the O$_7$VY$_3$(011) surface (C222$_1$, orthorhombic) (O termination above O, O and 3 O, from the bulk band edges) was studied in r²SCAN, where its electron affinity equals 4.57 eV.
The (100) surface of MnSn4Te5 (I4) (ending in Te over Sn, from the bulk band edges) was studied in r2SCAN+rVV10, where its electron affinity equals 3.94 eV.
Within r²SCAN, the (010) surface of Ca5Si2O8(CO3) (P21/c) (ending in half a plane of Ca4O2 over CaO2, CaO4, O2C, SiO, Ca2Si2O2, SiO, O2C, CaO4, CaO2, Ca4O2 and CaO2, from the bulk band edges) is found to have an electron affinity of -0.26 eV.
the MgSe$_4$Tm$_2$ spinel(100) surface (a half-occupied layer of Mg termination above Tm$_2$Se$_4$, from the bulk band edges) was studied in r2SCAN+rVV10 (remark: 4f levels left out), where its electron affinity equals 3.86 eV.
Within HSE, the Cl$_7$Mn$_2$Rb$_3$(101) surface (I4/mmm, tetragonal) (a half-occupied layer of Rb termination above Cl, Rb and Cl, from the bulk band edges) is found to have an electron affinity of 1.09 eV.
Within r2SCAN+rVV10, the ordered Hg$_{0.2}$Cd$_{0.8}$S(11-20) surface (R3m, rhombohedral) (HgCd$_4$S$_5$ termination above HgCd$_4$S$_5$, from the bulk band edges) is found to have an electron affinity of 5.15 eV.
the LaP$_6$Si$_2$(110) surface (Cmc2$_1$, orthorhombic) (P termination above 2 P, from the bulk band edges) was studied in HSE, where its electron affinity equals 3.79 eV.
Within HSE, the NdP$_5$(110) surface (P2$_1$/m, monoclinic) (P termination above P and P, from the bulk band edges) (remark: 4f levels left out) is found to have an electron affinity of 4.86 eV.
the AlCrLa$_3$S$_7$(001) surface (P2$_1$, monoclinic) (S termination above S and La, from the bulk band edges) was studied in HSE, where its electron affinity equals 3.34 eV.
Within HSE, the ordered Mg$_{0.5}$Cd$_{0.5}$Te(30-1) surface (Cm, monoclinic) (MgCdTe$_2$ termination above MgCdTe$_2$, from the bulk band edges) is found to have an electron affinity of 3.68 eV.
the RuSi$_2$(001) surface (Cmce, orthorhombic) (2 Si termination above 2 Ru, from the bulk band edges) was studied in r²SCAN, where its electron affinity equals 3.80 eV.
the ordered Cd$_{0.125}$Zn$_{0.875}$Se(210) surface (F-43m, cubic) (2 Se (out of 3 Se) termination above 4 Zn, from the bulk band edges) was studied in r²SCAN, where its electron affinity equals 4.77 eV.